[r²SCAN+SOC] Ti2RhC (space group R-3m), (11-20) surface, 8.9 Å film (remark: doubtful: it includes the strain energy of another functional's geometry): γ_surf = 2.44 J m-2
[GGA-PBEsol] Cu3Au-type InNi3: electronic density of states near the Fermi level (within about 0.4 eV) = 1.154 states/eV per atom, spin polarization P close to the Fermi level = -26.77 %, maximum local spin moment = 0.237 Bohr magnetons
[r2SCAN meta-GGA] ordered Sn0.8Ge0.2Te (space group I4, No. 79): V/N = 31.7 Å³/atom
[TM] NiAl8MoTiTa (space group P3m1, No. 156) (remark: doubtful: it includes the strain energy of another functional's geometry): ΔEf = -0.29 eV atom⁻¹
[r²SCAN+D3(BJ)-ATM] AlAgY (space group P-6m2, No. 187), (11-20) facet, film 4.6 angstroms in thickness (remark: doubtful: the cells may differ in a second way, such as a distortion that only some of them made, so their differences needn't come from the stated change): WF = 3.75 eV
[HSE06 hybrid DFT] GaIrBaO6 (space group P312, No. 149), (11-20) facet, film 7.8 angstroms in thickness (remark: doubtful: it includes the strain energy of another functional's geometry): γ_surf = 0.47 J m-2
[GGA-PBEsol] HgMnK2Cl6 (space group P-1, No. 2) (remark: not the ground state): V/N = 25.4 Å³/atom
[HSE06 hybrid DFT] Ti2Pt3 (space group Cmcm), (010) surface, 7.1 Å film (remark: doubtful: it includes the strain energy of another functional's geometry): γ_surf = 1.66 J m-2
[GGA-PBEsol] HfAg3 (space group P4/nmm), (100) surface, 4.8 Å film: computed Eg = 0.00 eV
[r2SCAN meta-GGA] NiTa3S6 (space group P6322, No. 182), Ni_S^{0} center, simulation box of 40 atoms: electronic density of states near the Fermi level (within about 0.4 eV) = 0.395 states/eV per atom, spin polarization P close to the Fermi level = -0.55 %, net spin magnetization integrated over the cell = 6.537 Bohr magnetons, maximum local spin moment = 1.192 Bohr magnetons
[r2SCAN meta-GGA] InGaPAs (space group P2221), Se substituting for As, 1 in 8: computed largest gap near EF = 0.709 eV, computed HOMO-LUMO gap = 0.000 eV
[MACE-MPA-0 (machine-learned potential)] MnIr2Co (space group P4/mmm), Fe substituting for Mn, 1 in 8: substitution energy E_sub = 0.61 eV
[GGA-PBEsol] ZnCaGe (space group P31m, No. 157), Zn_Ge^{0} center (3-fold site), supercell size: 27 atoms, reference: pure elements: defect formation energy = 1.32 eV
[HSE06 hybrid DFT] red lead (Pb3O4), Zr_Pb center (6-fold site), 1 out of 12: substitution energy E_sub = -7.92 eV
[GGA-PBEsol] CoLa2MgO6 (space group R-3, No. 148), Rh_Co center, 1 out of 4: electronic density of states near the Fermi level (within about 0.4 eV) = 0.414 states/eV per atom, spin polarization P close to the Fermi level = -69.77 %, net spin magnetization integrated over the cell = 4 Bohr magnetons, maximum local spin moment = 0.675 Bohr magnetons
[r2SCAN meta-GGA] PtRhTiMg (space group P-42m, No. 111): density = 10.15 g/cm^3, avg. NN distance rNN = 2.626 Å, length of lattice vector a = 6.312 Å, cell parameter along the c axis = 6.076 Å, average distance between Ti and its 14 nearest neighbours = 2.872 Å
[r2SCAN meta-GGA] Sc3SiSe, thin film exposing the (100) face, slab thickness of about 15 Å, indexed in the ordered cell, Sc atoms nearest the surface replaced with Fe: electronic density of states near the Fermi level (within about 0.2 eV) = 0.605 states/eV per atom, spin polarization P close to the Fermi level = -5.00 %, maximum local spin moment = 2.354 Bohr magnetons
[PET-OMat-S+D3(BJ) (machine-learned potential)] InCuTeS (space group P1, No. 1): bulk modulus B = 58 GPa
[GGA-PBEsol] CdAg2GeSTe3 (space group Ama2, No. 40): V/N = 28.7 Å³/atom
[r2SCAN meta-GGA] Sn2Si5Ge7 (space group P1, No. 1), P_Ge center (site 2 of 7), 1 out of 14 (remark: doubtful): substitution energy E_sub = 0.31 eV
[HSE06 hybrid DFT] AlNi2TaGe2 (space group I4mm, No. 107): V/N = 13.5 Å³/atom
[GGA-PBEsol] TiSmGe (space group I4/mmm, No. 139), (100) facet, film 6.0 angstroms in thickness: γ_surf = 1.43 J m-2
[GGA-PBEsol] ZnCo2Y2 (space group P4/mbm, No. 127), Y_Zn^{0} center, simulation box of 30 atoms: mean radial shift ⟨Δr⟩ of the defect's first neighbours (negative if inward) = 0.134 Å, maximum host-atom displacement = 0.146 Å
[DFT-LDA] SrPdZnSn2, (100) film, about 9 Å thick (on the ordered crystal's own axes), with Pt for the outermost Pd: WF = 3.75 eV
[GGA-PBEsol] In4CuAu (space group P4/mmm, No. 123), (101) facet, film 14.8 angstroms in thickness: WF = 4.11 eV
[r2SCAN meta-GGA] Hf7C2N5 (space group I4/mmm, No. 139), Ti_Hf center (site 3 of 4), x_Ti = 7.14%: length of lattice vector a = 3.207 Å, cell parameter along the c axis = 31.92 Å, average nearest-neighbor distance at the 6-coordinate dopant site = 2.280 Å, atomic volume change ΔΩ/Ω0 = -1.083 %
[HSE06 hybrid DFT] Ir4WTa3 (space group Pmmm, No. 47), Pd_Ir center (next to 4 Ir, 6 Ta and 2 W), 1 out of 16: substitution energy E_sub = 0.66 eV
[mBEEF] Al6Fe2Cr3 (space group Immm, No. 71) (remark: doubtful: it includes the strain energy of another functional's geometry): enthalpy of mixing ΔH_mix from the Immm end members Fe5Al6 and Cr5Al6 = 2.064 meV per atom
[r²SCAN+SOC] Al3Ga5As4Sb4 (space group Cm, No. 8) (remark: doubtful: it includes the strain energy of another functional's geometry): ΔEf = -0.35 eV atom⁻¹
[r2SCAN meta-GGA] Ir3Ca2O8 (space group R-3m, No. 166), Ca_i^{0} center, simulation box of 26 atoms (remark: doubtful: the average over energy may be far from the value at the Fermi level itself, and can even change the other way): electronic density of states near the Fermi level (within about 0.4 eV) = 0.362 states/eV per atom
[GGA-PBEsol] VCo2Sn3 (space group Cmmm): net magnetization = 0.31 Bohr magnetons per atom
[r2SCAN meta-GGA] In2CaBa2Sb4 (space group C2/m, No. 12), V_Ba^{0} center, simulation box of 36 atoms: maximum host-atom displacement = 0.171 Å